Task: estimate the LDA+U result for trirutile V₂WO₆ (remark: doubtful: so small a gap may close between the k-points).
Answer: calculated energy band gap 0.1 eV

As measured, PbTe (rock salt, Fm-3m) has a band gap of 0.31 eV (300 K).
Q: What does SCAN+rVV10 give for PbTe [No. 194]?
A: The calculated energy band gap is 0.2 eV.

Task: estimate the BLYP result for the (100) facet of WZr₂Ge₂ [No. 127] (10.2 Å film).
Answer: calculated energy band gap 0.0 eV

Task: estimate the r²SCAN+D3(BJ) result for Ta₂S [No. 129].
Answer: calculated energy band gap 0.0 eV

Task: estimate the PBEsol result for the (100) surface of Cu8GaAl2 [P-1] (3.5 Å film).
Answer: calculated energy band gap 0.0 eV

Q: What does PBEsol give for the (110) facet of Zn₂Cu₄Y₃ [No. 12] (15.5 Å film)?
A: The calculated energy band gap is 0.0 eV.

Task: estimate the r²SCAN result for ZrTl₄Te₄ [No. 12].
Answer: calculated energy band gap 0.7 eV

Task: estimate the HSE06 result for a (001) thin film of PtScMg (about 8 Å thick (on the ordered crystal's own axes), with Ti for the outermost Sc).
Answer: calculated energy band gap 0.0 eV

Task: estimate the r²SCAN result for Ga₂Hf₆N [No. 225].
Answer: calculated energy band gap 0.0 eV

Q: What does HSE06 give for Ge₂SbPTe₆ [No. 6]?
A: The calculated energy band gap is 0.0 eV.

Q: What does HSE06 give for Ni₄NbP₂ [No. 136]?
A: The calculated energy band gap is 0.0 eV.

Q: What does LDA give for RuAsSe [No. 14]?
A: The calculated energy band gap is 0.6 eV.

Task: estimate the HSE06 result for the (100) surface of CoPd3Ni4 [I4/mmm] (9.2 Å film).
Answer: calculated energy band gap 0.0 eV

Q: What does HSE06 give for the (110) facet of CoTa₈ [No. 139] (13.5 Å film)?
A: The calculated energy band gap is 0.0 eV.

Task: estimate the rVV10 result for a sheet of HfPtS3Se [Pm] (1 layer).
Answer: calculated energy band gap 0.8 eV

Task: estimate the HSE12 result for the (110) facet of CoNbTa [No. 69] (8.5 Å film).
Answer: calculated energy band gap 0.0 eV

Q: What does HSE06 give for Bi₃Sr₂ [No. 52]?
A: The calculated energy band gap is 0.0 eV.

Q: What does HSE06 give for the (100) facet of CoFe₇ [No. 139] (4.0 Å film)?
A: The calculated energy band gap is 0.0 eV.

Q: What does HSEsol give for the (100) facet of GaAgLa₆ [No. 139] (10.6 Å film)?
A: The calculated energy band gap is 0.0 eV.

Task: estimate the PBEsol result for Hf₄Si₄Te₃S [No. 107].
Answer: calculated energy band gap 0.0 eV

Q: What does v2-sregTM give for BaYb2NiO5 [Immm] (remark: 4f levels left out)?
A: The calculated energy band gap is 0.9 eV.

Q: What does HSE06 give for the (110) facet of GaFeHf₄ [No. 124] (9.0 Å film)?
A: The calculated energy band gap is 0.0 eV.

Task: estimate the HSE06 result for the (001) surface of LaSbO4 [C2/c] (4.1 Å film).
Answer: calculated energy band gap 3.8 eV

Q: What does r²SCAN give for a (11-20) film of IrCo2Ni (about 8 Å thick)?
A: The calculated energy band gap is 0.0 eV.